DFT results

Crystal, Symmetry, System, Theory, Remark, Result
Hg22Mg8NaRuSe32, "Cmm2, #35", -, HSE06, -, calculated band gap 0.65 eV
LuBiO2, R-3m, -, PBEsol, -, volume 17.3 Å³ per atom
Sb4TeSe5, P21/c, -, r2SCAN+rVV10, -, energy of formation -0.25 eV per atom
O4Pd3Sr, "Pm-3n, #223", elements: metals, r2SCAN+rVV10, -, energy of the cheapest swap of two unlike atoms 4.66 eV
Ba6Lu2Al4O15, P2/c, (013) surface, r2SCAN, -, surface energy 1.13 J/m²
HfBe2C2, P-3m1, -, r2SCAN, -, energy of formation -0.55 eV per atom
MnB, Cmcm, (111) surface, r2SCAN, -, surface energy 2.39 J/m²
Al3Be2Cu5Y2, "C2/m, #12", -, r2SCAN, -, bulk modulus 112 GPa
InNb3O8, "P-1, #2", -, r2SCAN+rVV10, -, net moment 0.00 μB per atom
O9V5, "P-1, #2", -, r2SCANh, the magnetic order is undecided, largest atomic moment 1.42 μB; magnetisation 0.00 T; lead of parallel spins over the best other order -1 meV per magnetic atom
CuGeSc, "P-62m, #189", -, r2SCAN, -, bulk modulus 114 GPa
Li5Mg2N3, "R3m, #160", -, r2SCAN, -, density 1.97 g/cm³; cohesive energy 3.10 eV/atom
EuB2O4 (europium(II) metaborate), "C2/c, #15", -, HSE06, -, calculated least direct gap 3.22 eV; calculated band gap with spin-orbit coupling 3.03 eV
AlB2, P6/mmm, -, PBEsol, -, volume 8.5 Å³ per atom
Ag17Bi, "C2/m, #12", -, r2SCAN, with spin-orbit coupling, energy above competing phases 32 meV/atom
ZrTa2O7, Pnna, -, r2SCAN, -, energy of formation -3.25 eV per atom